DFT results

Calculations on regular homopolar Si-Si bond near the Si₄O₅N₂/Si(001) interface (0.1 Å into the amorphous Si4O5N2 from interface 2, total charge 0, reaction: Si-Si + HF → Si-F + H-Si) with RPBE + transition-state theory with a kT/h prefactor (remark: one path at one site in one model; the reactants have a lower arrangement; not checked against measurements) yield an order of magnitude, log10(k/s⁻¹), of the forward rate with zero-point vibrational energy correction at 125 °C of -2.0 and an order of magnitude, log10(k/s⁻¹), of the forward rate with zero-point vibrational energy correction at 400 °C of 4.3.